Simulation summary

The (010) face of CdMg2Te3 (space group Cc, No. 9) (13.7 Å thick film) was studied in r2SCAN meta-GGA, where its E_vac − E_CBM equals 3.42 eV.

Within HSE12+SOC, IrKS2 (space group P-3m1, No. 164) is found to have a calculated band gap E_g of 2.80 eV.

The (110) face of CuAgLa2 (space group P4/mmm, No. 123) (5.2 Å thick film) was studied in r2SCAN meta-GGA, where its specific surface energy equals 0.84 J m⁻².

The (010) face of SrI2 (space group Pbca, No. 61) (22.7 Å thick film) was studied in HSE06 hybrid DFT, where its average nearest-neighbor distance ⟨d_NN⟩ equals 3.300 Å, its slab thickness between the outermost nuclei equals 22.04 Å and its shortest interatomic distance equals 3.205 Å.